Simulation summary

Task: estimate the RPBE//r²SCAN+rVV10 result for the etch step (*Ge)2GeF2 + F(g) → (*Ge)GeF3 + *Ge• (F• breaking the Ge-Ge back bond; once the site has reacted with 1 HF) on Ge(100)-(2×1):H with one H on each dimer atom (1.28 nm² supercell) (remark: r2SCAN+rVV10 missed its lab check on barriers; a barrierless path may exist; its electronic state is in doubt; semilocal DFT tends to lower or remove radicals' barriers; the saddle covers only part of the step; the saddle may be that of another motion).
Answer: E$_{a}$ from the initial state of the path 0.14 eV, transition-state energy relative to the separated reactants -2.69 eV and reverse reaction barrier with an intermediate as the initial state 0.51 eV